silicon-doped cubic BN (space group F-43m), 1.56% N-site substitution, 1.3×10²¹ cm⁻³, periodic dopant array, charge state q = 0, cell fixed to the undoped r2SCAN lattice, local symmetry 3m, no SOC by TASK on r2SCAN geometries (remark: not checked against measurements; another form is close in energy, and other methods may prefer it) → calculated ε̄_p(maj) − EV of the in-gap Si p level, majority spin 1.63 eV, calculated onset of the majority-spin Si p-derived gap state above the VBM 1.32 eV, calculated top of the majority-spin Si p level in the gap above the valence band edge 1.88 eV, occupancy of the majority-spin Si p level in the band gap 100 %, fraction of the majority-spin Si p in-gap state localized on Si 26 %